When Au3In5Sb in Imm2 is calculated with r2SCAN+D3(BJ), the calculated VBM–CBM gap is 0.00 eV.

We ran hybrid DFT (HSE06) on BaCa2MgSi2O8 in P-3 and found that its calculated VBM–CBM gap is 6.91 eV.